Calculated properties

Within RPBE on r2SCAN geometries, Co migration by the vacancy mechanism in TaN [P-62m] (on Ta's site, paired with a vacancy of Ta) (remark: the same calculation in r2SCAN missed its lab check; may not be converged with the cell's size; a lower path may be missing) is found to have an activation energy of diffusion at a fixed vacancy concentration of 3.32 eV.

Within optB86b-vdW, a bilayer of α-In2Se3-type In2Te3 (fourfold side down) in AbBcA AcCbA stacking (sites lettered from the bottom, anions in capitals) (remark: not checked against measurements; rough, as the gap is nearly or fully closed; a layer's own planes slip at some shifts, so it may keep its form only by symmetry; sensitive to the choice of valence shells) is found to have an energy relative to AbBcA BaAcB stacking of 127.37 meV per unit cell and an interlayer spacing between the facing atomic planes of 4.095 Å.

Within PBEsol ΔSCF on r2SCAN geometries, Na on Zn's site in zinc-blende ZnS [F-43m] (charge -1, atom: S with 3 Zn at 2.28 Å and 1 Na at 2.55 Å, 2.6 Å from the defect) (remark: such values missed their lab check, which had only other elements) is found to have a core-level S 2p binding-energy shift (relative to the perfect crystal) of -0.96 eV.

Gallium replacing silicon next to a vacancy on the silicon sublattice in 4H-silicon carbide (on the hexagonal site of Si and the hexagonal site of Si, net spin 1 μB at charge 0 and 2 μB at charge -1, in a metastable form at charge -1) was studied in HSE06 (remark: the same atoms are lower as another defect; may be a broken-symmetry spin state; the spin is unsure; the pair isn't bound at some charges; such energies were too low in their lab check), where its vertical emission energy if radiative (electron capture at charge 0) equals 2.08 eV, its vertical photoionization energy (electron release from charge -1) equals 2.68 eV, its vertical emission energy if radiative (hole capture at charge -1) equals 0.46 eV and its vertical photoionization energy (hole release from charge 0) equals 1.06 eV.

An O atom (bonded to 1 In and 2 Ga; to 2 In and 2 Ga without the defect; 3.26 Å from the defect) at interstitial H (charge -1; as a hydroxyl; nearest metals Ga at 2.5 Å, In at 2.6 Å, Ga at 2.8 Å, In at 2.9 Å and Ga at 2.9 Å) in amorphous In-Ga oxide (In:Ga = 1:2) was studied in r2SCAN (remark: such values missed their lab check; a learned potential made the glass; metals trap two of the electrons, and in HSE06 such forms are almost never as stable as charge +1; includes a lasting rearrangement of the glass), where its quadrupole coupling C_Q of ¹⁷O equals 4.11 MHz and its field-gradient asymmetry η equals 0.63.

atomic H adsorbed on Ir(111) precovered with 3.7 N per nm² (1.61 nm² cell) was studied in rev-vdW-DF2, where its shortest bond from adsorbate H to surface Ir equals 1.60 Å.

An In atom (with a share of the trapped electrons; neighbours O at 2.15, 2.16, 2.19 and 2.27 Å; nearest metal Ga at 2.65 Å; 1.77 Å from the defect) at an O vacancy holding one H (charge -1; as H on metal; the missing O was bonded to 1 In and 2 Ga; nearest metals Ga at 1.7 Å, In at 1.8 Å, Ga at 2.2 Å, Ga at 3.2 Å and Ga at 3.3 Å) in amorphous indium gallium oxide with an atomic In:Ga ratio of 1:5 was studied in HSE06 ΔSCF on r2SCAN geometries (remark: not checked against measurements; a learned potential made the glass; metals trap two of the electrons, and in HSE06 such forms are almost never as stable as charge +1; without the cell's charged background, about 0.2 eV higher per unit of positive charge), where its core-level In 3d binding-energy shift (relative to its element's mean in the defect-free film) equals -0.38 eV.

Within r2SCAN+rVV10, the band of the bend of SiH bonded to three Si (8 modes per cell) at the reacting site before the step Si-H* + Hf(OMe)4 → Si-Hf(OMe)3* + MeOH on H-saturated Si(100)-2×1 (two H per dimer, one on each Si) (1.2 nm² cell) is found to have a harmonic wavenumber (intensity-weighted mean) of 620 cm-1 and a harmonic wavenumber with D in place of H of 457 cm-1.

Within binary-encounter-Bethe (BEB) theory on G0W0 levels//ωB97X-D3(BJ), gaseous SiCl3 (name: silicon trichloride) (remark: not checked against measurements) is found to have a total electron-impact ionization cross section at 70 eV of 13.0 Å², a total electron-impact ionization cross section at 100 eV of 12.3 Å², a total electron-impact ionization cross section at 200 eV of 9.38 Å², a total electron-impact ionization cross section at 500 eV of 5.31 Å² and a total electron-impact ionization cross section at 1000 eV of 3.17 Å².

Nickel replacing nitrogen in Nb4N3 [#139] (the lowest of the inequivalent sites) was studied in RPBE on r2SCAN geometries (remark: not checked against measurements), where its solution energy (against bulk Ni and N2) equals 4.24 eV.

the sublimation Cr2(C11H19N2)4(s) → Cr2(C11H19N2)4(g) (C11H19N2 has SMILES CC(C)(C)c1cc(C(C)(C)C)[n-]n1) (molecular crystal, space group P2/c, 4 formula units per primitive cell) was studied in r2SCAN+rVV10//rev-vdW-DF2 (remark: the same calculation in rev-vdW-DF2 missed its lab check on differences between like compounds; the crystal's bond lengths may be wrong, to judge by measurements), where its static sublimation energy (no vibrations) equals 199.0 kJ/mol and its sublimation enthalpy at 298 K (estimated as the static energy minus 2RT) equals 194.1 kJ/mol.

Within HSE06, a regular Si-O bond near the interface of SiO2 on the polar faces of GaN (1.4 Å into the amorphous SiO2 from interface 2, the N face, (000-1), of GaN against SiO2, total charge 0, reaction: Si-O + H2 → Si-H + H-O) (remark: one path at one site in one model; the bonds that change differ from those named; may include a change elsewhere in the stack; not checked against measurements) is found to have an energy of the initial state relative to the neutral site alone and H2 in the gas of 0.05 eV, an energy of the transition state relative to the neutral site alone and H2 in the gas of 3.06 eV and an energy of the final state relative to the neutral site alone and H2 in the gas of 1.62 eV.

Within transition-state theory on r2SCAN+rVV10, the etch step (*N)2(*NH)SiF + HF(g) → (*N)2SiF2···*NH2 (HF adding across the Si-N back bond (to *NH)) on β-Si3N4(0001) with surface group densities of 6.0 nm⁻² for OH and 6.0 nm⁻² for NH (1.50 nm² cell) (remark: this method missed its lab check on barriers; the surface is metastable, as it has a lower form) is found to have a log10 of the rate constant of crossing the barrier in s⁻¹ (from the adsorbed state, 25 °C) of -9.6, a log10 of the rate constant of crossing the barrier in s⁻¹ (from the adsorbed state, 250 °C) of -0.2 and a log10 of the rate constant of crossing the barrier in s⁻¹ (from the adsorbed state, 600 °C) of 4.8.

An O atom (bonded to 2 Ga and 1 Zn at 1.85 to 1.96 Å) in amorphous gallium zinc oxide with an atomic Ga:Zn ratio of 2:1 (defect-free, quenched sample 7) was studied in r2SCAN (remark: such values missed their lab check; a learned potential made the glass), where its quadrupole coupling C_Q of ¹⁷O equals 5.86 MHz and its field-gradient asymmetry η equals 0.58.

Within r2SCAN, a free-standing 1.3 nm thick (110) film of scandium trialuminide [#221] (9 atomic layers, both faces Al-terminated, with 4.2 H atoms/nm² adsorbed in an ordered layer on the top face, 300 K, current along [001], by projection on atomic spheres) is found to have a share of the ballistic conductance (on the adsorbed H) of 0.6 %, a share of the ballistic conductance (layer 1 from the top, Al) of 5.3 %, a share of the ballistic conductance (layer 2 from the top, Al/Sc) of 19.0 %, a share of the ballistic conductance (layer 3 from the top, Al) of 4.1 %, a share of the ballistic conductance (layer 4 from the top, Al/Sc) of 13.6 % and a share of the ballistic conductance (layer 5 from the top, Al) of 5.1 %.

Within LAK on r2SCAN geometries, a Zn atom (bonded to 4 O; 3.85 Å from the defect) at interstitial H (charge -1; as H on metal; nearest metals In at 1.8 Å, Zn at 2.0 Å, In at 2.6 Å, Ga at 3.0 Å and Ga at 3.2 Å) in amorphous In-Ga-Zn oxide (In:Ga:Zn = 4:1:1) (remark: such values missed their lab check; a learned potential made the glass; usually not the lowest form at this charge) is found to have a quadrupole coupling C_Q of ⁶⁷Zn of 24.0 MHz.

Within PBEsol on rescaled r2SCAN geometries, a carbon interstitial defect in tantalum diboride [#191] (most stable site, C taken from CH4 with release of H2) (remark: not checked against measurements; the real crystal is probably full of vacancies, unlike this ideal one) is found to have a solution energy (without zero-point energy) of 7.01 eV and a solution energy (with zero-point energy from r2SCAN) of 6.50 eV.

thermal ALD of HfSi on Si-terminated HfSi(210) (axes b < c < a) from Hf(N(CH3)2)4, then SiCl4, then H2 (doses: 10 Pa for 2 s then 100 Pa for 10 s then 100 Pa for 10 s, with 5 s purges) was studied in a mean-field microkinetic model on rev-vdW-DF2 (worse than guessing on published processes) (remark: this model missed its lab check; growth from the precursor alone may be false; the model has no sink for the precursor's carbon, so any that stays limits growth; whether it grows is reversed if a metal atom can join or leave the film with one halogen; saturation is unsure, as dense layers rebuild the surface; self-limited growth, off the film's composition, with solid HfN favoured; the precursor alone deposits more if its residues can form a compound), where its net Hf growth per cycle (300 °C) equals 0.64 atoms/nm² and its net Si growth per cycle (300 °C) equals 0.32 atoms/nm².

Within HSE06, an N dangling bond (backed by two Si) with added CH3 near the interface of Si4O5N2 on Si(001) (4.5 Å into the amorphous Si4O5N2 from interface 2) (remark: one site in one model; the site was built around H, so may be tight; a lower structure may be missing; not checked against measurements) is found to have a passivation reaction energy (negative if exothermic) exchanging atoms with graphite and H2 molecules (Fermi level at mid-gap of Si) of -1.61 eV and a passivation reaction energy (negative if exothermic) from CH4, releasing 1/2 H2 (Fermi level at mid-gap of Si) of -0.24 eV.

Within HSE06 on r2SCAN+rVV10 geometries, (Zn, Hf) co-doped layered hexagonal GaN with 16.7% Zn and 16.7% Hf on the cation sites, layers held flat (clamped to the wurtzite phase's (0001) plane at 0% biaxial strain, one quasi-random Ga32Zn8Hf8N48 cell) (remark: this method missed its lab check) is found to have a calculated band gap (counting any defect levels) of 2.56 eV.

Tc on In's site in bixbyite In2O3 [Ia-3] (charge +1, spin 3/2, on the In site with 6 O at a mean 2.18 Å, about S6 symmetry, nucleus: In with 6 O at 2.12 to 2.27 Å, 3.35 Å from the atom with the most spin, mean of 6 alike) was studied in PBEsol on HSE06 geometries (remark: the isotropic part lacks core polarization), where its isotropic ¹¹⁵In hyperfine coupling a equals 115 MHz and its axial ¹¹⁵In hyperfine coupling b (A∥ = a + 2b) equals 2.33 MHz.

Within HSE06, titanium on the gallium site near the interface of a-Al2O3 on a-InGa3Zn2O8 (0.4 Å into the amorphous InGa3Zn2O8 from interface 1, at a site bonded to 4 O) (remark: one site in one model; one charge is only metastable; the glass itself may hold the carrier) is found to have a transition level above valence band of amorphous InGa3Zn2O8 (+1/0) of 3.65 eV, a transition level below conduction band of amorphous InGa3Zn2O8 (+1/0) of -0.79 eV, a transition level above valence band of amorphous Al2O3 (+1/0) of 3.39 eV and a transition level below conduction band of amorphous Al2O3 (+1/0) of 2.05 eV.

Within r2SCAN+rVV10//rev-vdW-DF2, the reaction Al(CH3)3* + ZrCl4* → Al(CH3)3Cl* + ZrCl3* on Al-terminated D023-ZrAl3(110) (remark: the same calculation in rev-vdW-DF2 missed its lab check) is found to have an activation barrier from the separately adsorbed reactants of 1.91 eV.

Within RPBE//rev-vdW-DF2, the reaction RuCp2* → Ru(Cp)* + (Cp)* on Ru(10-15) precovered with 11.8 H per nm² (1.69 nm² cell) (remark: it binds differently on the clean surface) is found to have an energy of the transition state less that on the clean surface, both relative to the gas of 1.16 eV.